DFT results

Within DD-RSH-CAM, a substitutional La impurity at the Zr site in ordered Hf$_{0.5}$Zr$_{0.5}$O$_2$ (space group Cmmm) is found to have an off-center displacement of La (charge state +1) of 0.39 Å.